r2SCAN + harmonic transition-state theory predicts that Cl migration by the interstitial mechanism in Ru [P63/mmc] (in the fastest direction, nearly isotropic, under 1 bar of Cl2, as if the solution stayed dilute and no compound formed) (remark: not checked against measurements; the small cell strains the interstitial, raising its energy; the small cell strains the saddle, raising its energy) has a log10 of the permeability in atoms/(m s) (100 °C) of -87.0, a log10 of the permeability in atoms/(m s) (400 °C) of -40.5 and a log10 of the permeability in atoms/(m s) (800 °C) of -18.8. r2SCAN+rVV10 + harmonic transition-state theory on rescaled r2SCAN geometries and vibrations gives S_{i} migration in Ir (iridium) [Fm-3m] (under 1 bar of S2, as if the solution stayed dilute and no compound formed) (remark: not checked against measurements; the small cell strains the interstitial, raising its energy; the small cell strains the saddle, raising its energy) a log10 of the permeability in atoms/(m s) (100 °C) of -68.2, a log10 of the permeability in atoms/(m s) (400 °C) of -30.2 and a log10 of the permeability in atoms/(m s) (800 °C) of -12.4. r2SCAN + harmonic transition-state theory gives S_{i} migration in Pd (palladium) [Fm-3m] (under 1 bar of S2, as if the solution stayed dilute and no compound formed) (remark: not checked against measurements; run without spin, though r2SCAN would give the crystal moments) a log10 of the permeability in atoms/(m s) (800 °C) of 14.4. r2SCAN + harmonic transition-state theory gives O migration by the interstitial mechanism in Al [Fm-3m] (under 1 bar of O2, as if the solution stayed dilute and no compound formed) (remark: this method missed its lab check on diffusivities; beyond the dilute limit, so only a formal value) a log10 of the permeability in atoms/(m s) (100 °C) of 49.0, a log10 of the permeability in atoms/(m s) (400 °C) of 35.4 and a log10 of the permeability in atoms/(m s) (800 °C) of 29.2.